{"compound": "C_Si at the coincidence interface of B20 CoSi(001) with O-terminated α-quartz SiO2(0001)", "system": "substituting on the most open Si site, one solute atom per 1.54 nm², matched at 8:7 surface cells, rotated by 0°, SiO2 strained by 2.9% and 1.8%", "method": "r2SCAN", "remark": "not checked against measurements; an idealized interface, with no sites tried inside the SiO2; the partner has distorted; the host has moments that may be an artifact; the interface was relaxed in a higher electronic state; the solute relaxes over 1 Å off that site", "energy of the segregated solute minus that of the solute on a substitutional site in bulk CoSi [eV]": -2.04}